* Al2O3 (amorphous, bare surface), O atom (bonded to C) of intact adsorbed CO, θ = 0.90 nm⁻²: r2SCAN ΔSCF on r2SCAN+rVV10 geometries (remark: one small patch, and a learned potential made the glass; less sure, as electrons probably drifted into a level that the hole pulls down) O 1s BE (vs. E_vac of the adsorbate-free surface, one-point calibration to experiment) 541.61 eV, binding energy offset of the oxygen 1s photoemission peak from the substrate's own peak 4.74 eV, final-state term of ΔEB(O 1s) relative to the substrate peak 0.50 eV
* 2×1-reconstructed Si(001) surface with its top layer of Ge, otherwise clean, reaction AsH* → As* + H* (decomposition of an adsorbed fragment; the group's H moves to a surface Ge atom that is two bonds from its site) bridging the two atoms of one dimer (Ge and Ge), cell area 2.36 nm²: transition-state theory on RPBE//r2SCAN+rVV10 (remark: r2SCAN+rVV10 missed its lab check on barriers; the path was followed in a higher electronic state) decadic logarithm of the unimolecular rate constant in s⁻¹ for barrier crossing at 400 °C 6.3, decadic logarithm of the unimolecular rate constant in s⁻¹ for barrier crossing at 600 °C 7.9, decadic logarithm of the unimolecular rate constant in s⁻¹ for barrier crossing at 800 °C 8.8, decadic logarithm of the unimolecular rate constant in s⁻¹ for barrier crossing at 1000 °C 9.5
* ordered Hf0.5Zr0.5O2 (Pc), Y(Zr) center, net magnetization 1 μB (q = 0), 0 μB (q = -1): r2SCAN + one-dimensional multiphonon theory with HSE06 coupling (remark: the same atoms are lower as another defect; the host also self-traps holes; from an extrapolated curve; such values missed their lab check badly, and real capture can be far faster) hole-capture cross section of the -1 charge state at 300 K, direct multiphonon process 3.9e-16 cm²
* Fe-doped wurtzite GaN with Fe on 8.33% of cation sites, 0 GPa, one Ga44Fe4N48 quasirandom supercell, lowest of the unconstrained ferroelectric switching paths found, 48 formula units: HSE06 on r2SCAN+rVV10 geometries calculated electronic band gap (at the transition state) 2.90 eV
* rutile GeO2 (P42/mnm), substitutional vanadium on the germanium site, charge 0, spin 1/2, about D2h symmetry, nucleus: V with 6 O at 1.91 to 1.92 Å, part of the defect and with the most spin: HSE06 (remark: transition-metal guests' couplings missed their lab check; the orbital term is left out, and may be large) isotropic part of the ⁵¹V A tensor -105 MHz, vanadium-51 axial hyperfine parameter b (with A∥ = a + 2b) -109 MHz
* bare monoclinic ZrO2(-111), C atom (bonded to 3 H and N; C-N 1.46 Å) of intact adsorbed Zr(NMe2)4, coverage 0.75 per nm²: r2SCAN ΔSCF on r2SCAN+rVV10 geometries (remark: not checked against measurements; at best metastable, as a reacted form is lower) C 1s core-level binding-energy shift relative to C bonded to 3 H and N in gaseous Zr(NMe2)4, averaged over 8 such atoms -0.20 eV, initial-state part of the C 1s shift (relative to C bonded to 3 H and N in gaseous Zr(NMe2)4, a mean over 8 such atoms) 1.21 eV, final-state (screening) part of the C 1s shift relative to C bonded to 3 H and N in gaseous Zr(NMe2)4, a mean over 8 such atoms -1.41 eV
* t-HfO2, substitutional vanadium on the hafnium site: r2SCAN (remark: this charge state isn't settled) shortest V–O bond length, q = -2 2.12 angstrom, magnitude of the V displacement from its lattice site for defect charge -2 0.31 angstrom, shortest V–O bond length, q = -3 2.06 angstrom, magnitude of the V displacement from its lattice site for defect charge -3 0.29 angstrom, shortest V–O bond length, q = -4 2.03 angstrom, magnitude of the V displacement from its lattice site for defect charge -4 0.92 angstrom
* β-Ga2O3 (space group C2/m) doped with 3.2×10²¹ cm⁻³ Mn (8.33% substitution on the Ga sublattice), periodically repeated neutral dopants, site with 6 O neighbors and point symmetry m, r2SCAN lattice constants of the pristine host, no SOC: r2SCAN (remark: not checked against measurements; another form is close in energy, and other methods may prefer it) mean energy of the minority-spin Mn d level in the conduction band above the valence band edge 4.63 eV, E_min − E_VBM of the minority-spin Mn d level in the conduction band 4.10 eV, E_top of the minority-spin Mn d conduction-band level − E_VBM 6.00 eV, occupancy of the minority-spin Mn d level in the conduction band 0.0 %, minority-spin Mn d conduction-band level weight on Mn 81 %
* sinoite (Si2N2O), Ni(Si) center, charge +1, spin 5/2, about C1 symmetry, nucleus: Ni with 1 O at 1.75 Å and 3 N at 1.85 to 1.89 Å, part of the defect and with the most spin: HSE06 (remark: transition-metal guests' couplings missed their lab check; much of the isotropic part may be the PAW potential's error; the orbital term is left out, and may be large) smallest-magnitude principal value of the ⁶¹Ni hyperfine tensor 36.6 MHz, nickel-61 hyperfine interaction tensor eigenvalue of second-largest magnitude 45.5 MHz, ⁶¹Ni principal hyperfine coupling constant (largest in magnitude) 54.5 MHz, core spin-polarization part of the ⁶¹Ni Fermi contact interaction 36.5 MHz
* SiO2(101) (α-cristobalite, 4.9 single silanols/nm²), band of the Si-O stretch of OH bonded to Hf and Si (mixed with the bend of OH bonded to Si; motion of the slab's own bonds; 2 modes per cell) at the reacting site after the step O-HfCl3* + H2 → O-HfHCl2* + HCl (earlier: HfCl4 binds at O-H and loses Cl as HCl), 1.6 nm² surface cell: rev-vdW-DF2 (remark: not checked against measurements; the product may have lower forms; less sure, as it couples to atoms that were held) integrated IR absorption intensity per cell, polarised along the surface normal 17 km/mol
* the product complex of the gas-phase protolysis RhF6 + HCOOH → Rh(HCOO)F5 + HF, quartet: ωB97X-D3(BJ) r_Rh–F (bond cleaved in the reaction) 3.59 angstrom, Rh-F Mayer bond order (bond broken by the reaction) 0.00, r_H–O (bond cleaved in the reaction) 2.83 angstrom, H-O Mayer bond order (bond broken by the reaction) 0.00, Rh-O bond distance (bond that forms during the reaction) 2.06 angstrom, Mayer bond index of the Rh-O bond that the reaction creates 0.48
* the reaction WBr* → W* + Br* on Si-terminated tetragonal WSi2(112) precovered with 14.5 Si per nm², 1.24 nm² cell: harmonic transition-state theory on RPBE//rev-vdW-DF2 (remark: an adsorbed state may be short-lived; the barrier may be too high, as the path starts above the reactants' lowest state; the search may have missed a lower arrangement of the layer) common logarithm of the rate constant of the back reaction in s⁻¹ per site, at 300 °C and unit coverages 4.4
* amorphous In-Zn oxide (In:Zn = 1:3), O atom (neighbours Zn at 1.84 Å (which has 4 O), Zn at 1.84 Å (4 O), In at 2.11 Å (4 O); H at 2.26 Å; 2.26 Å from the defect) at an O vacancy with one H 4.1 Å away (charge -1; as H on metal; the missing O was bonded to 1 In and 3 Zn; the metals nearest to the vacant site are In at 1.4 Å, Zn at 1.8 Å, Zn at 2.1 Å, Zn at 2.7 Å and Zn at 3.3 Å): LAK on r2SCAN geometries (remark: such values missed their lab check; a learned potential made the glass; it may ionize in a larger cell; metals trap two of the electrons, and in HSE06 such forms are almost never as stable as charge +1) ¹⁷O QCC (C_Q) 5.60 MHz, quadrupolar asymmetry parameter ηQ 0.23
* B1 MgO, Os(Mg) center, net magnetization 2 μB (q = +2), 1 μB (q = +1): DD-r2SCAN mass-weighted displacement ΔQ between charge states +2 and +1 1.07 amu^½ Å, largest single-atom relaxation between charge states +2 and +1 0.10 angstrom
* β-Ga2O3 (C2/m), Ge(Ga)–Mg(Ga) complex, charge +1, spin 1/2, on the Ga site with 4 O at a mean 1.84 Å and the Ga site with 6 O at a mean 2.00 Å, about C1 symmetry, nucleus: Mg with 6 O at 1.99 to 2.11 Å, part of the defect, 2.1 Å from the atom with the most spin: r2SCAN on HSE06 geometries (remark: the isotropic part lacks core polarization) isotropic HFCC of magnesium-25 1.53 MHz, anisotropic ²⁵Mg hyperfine coupling constant b (A∥ = a + 2b) -0.17 MHz
* cubic Y2O3 (Ia-3), Bi on Y's site, charge -3, spin 1/2, on the Y site with 6 O at a mean 2.28 Å, about C1 symmetry, nucleus: O with 3 Y at 2.13 to 2.37 Å and 1 Bi at 2.41 Å, 2.41 Å from the atom with the most spin: r2SCAN on HSE06 geometries (remark: this charge is never the stable one) ¹⁷O NQCC -2.64 MHz, spin density integrated over the atom's Voronoi cell 0.078 electrons
* rutile TiO2 (P42/mnm), Tc(Ti) center, charge 0, spin 3/2, about D2h symmetry, nucleus: Tc with 6 O at 1.99 to 2.00 Å, part of the defect and with the most spin: r2SCAN on HSE06 geometries (remark: not checked against measurements) e²qQ/h of ⁹⁹Tc -7.41 MHz
* amorphous InZnO_x (In/Zn = 1/5), H atom (neighbours Zn at 1.61 Å (which has 3 O), Zn at 1.68 Å (3 O), Zn at 2.13 Å (5 O); nearest O at 2.50 and 2.54 Å) at an O vacancy with one H 4.0 Å away (charge -1; as H on metal; the missing O was bonded to 4 Zn; the metals nearest to the vacant site are In at 1.9 Å, Zn at 2.0 Å, Zn at 2.0 Å, Zn at 2.0 Å and In at 3.2 Å): r2SCAN (remark: such values missed their lab check, which had only other elements; a learned potential made the glass; it may ionize in a larger cell; metals trap two of the electrons, and in HSE06 such forms are almost never as stable as charge +1) ²H quadrupole coupling C_Q (eQV_zz/h) 0.088 MHz, quadrupolar asymmetry parameter ηQ 0.28
* MgZnO2 (Pmc21) with H on 3.12% of the O sites (1.3×10²¹ cm⁻³), ordered alloy, periodic array of neutral dopants, site beside 2 Mg and 2 Zn, at the undoped r2SCAN lattice, site symmetry m, no spin-orbit coupling: r2SCAN (remark: not checked against measurements; another form is close in energy, and other methods may prefer it) number of delocalised electrons contributed per dopant 1
* [As(C3H3O4)2(OH)4]⁻(aq), octahedral, singlet, ligand bound by 2 carboxyl O, protonated at carboxyl O ×2; ligand, in any protonation state: malonate: B3LYP-D4/C-PCM with no outer waters harmonic wavenumber of the highest-frequency mode 3770 cm⁻¹
* the reaction Hf(CH3O)(MeCp)2(CH3)* → Hf(CH3O)(MeCp)2(CH2)* + H* on Si-terminated HfSi(210) (axes b < c < a): r2SCAN+rVV10//rev-vdW-DF2 (remark: the same calculation in rev-vdW-DF2 missed its lab check) forward barrier Ea,fwd, referenced to the adsorbed reactant 1.42 eV, transition-state energy referenced to the vapour-phase reactant -0.66 eV
* cubic GaAs, Pt(Ga) center, charge -2, spin 1/2, about Cs symmetry, nucleus: As with 4 Ga at 2.45 to 2.48 Å, 6.26 Å from the atom with the most spin, mean of 2 alike: PBEsol on HSE06 geometries eQV_zz/h at the ⁷⁵As nucleus -9.68 MHz, spin density integrated over the atom's Voronoi cell 0.027 electrons
* amorphous In-Ga-Zn oxide (In:Ga:Zn = 1:4:1), O atom (bonded to 1 In and 3 Ga; 3.19 Å from the defect) at interstitial H (charge +1; as a hydroxyl; nearest metals Ga at 2.4 Å, In at 2.8 Å, Ga at 2.8 Å, Ga at 3.0 Å and In at 3.1 Å): LAK on r2SCAN geometries (remark: such values missed their lab check; a learned potential made the glass) ¹⁷O QCC (C_Q) 2.44 MHz
* AlN(0001) slab with a mixed top termination of 75% Al–OH and 25% Al–H2O, C atom (in C2H3O2; bonded to 2 O and C) of reacted acetic acid (split into C2H3O2 (on Al) and H (on O)), θ = 1.00 nm⁻²: r2SCAN on r2SCAN+rVV10 geometries (remark: the slab has an unscreened polarization field; the surface is metastable, as it has a lower form; other products may be lower; less sure, as electrons probably drifted into a level that the hole pulls down) final-state Bader charge of C, including the core-hole charge 0.51 e, Bader electron gain ΔN of the adsorbate in response to core ionization (overestimates the transferred charge) 0.22